At the r²SCAN level, BaCu3O4 (Cmmm) (+3% biaxial strain in the (010) plane, other dimensions held) shows a lowest optical phonon at the zone centre (negative if imaginary) of 90.40 cm⁻¹.
At the r²SCAN level, cubic K<sub>2</sub>LiGaF<sub>6</sub> (Fm-3m) shows a calculated band gap of 7.59 eV.
At the r²SCAN level, Ir2NiAgAl4 (Cmmm) shows a density of 10.03 g/cm³, a mean distance to the nearest neighbour of 2.574 Å, a lattice constant a of 6.051 Å, a lattice constant b of 12.34 Å, a lattice constant c of 2.923 Å and a mean distance from the Ag site to its 8 nearest neighbours of 2.713 Å.
At the PET-MAD-S 1.6 (machine-learned potential) level, rhombohedral CaSnTe<sub>2</sub> (R-3m) (remark: without LO-TO splitting) shows a highest zone-center phonon frequency of 185 cm-1.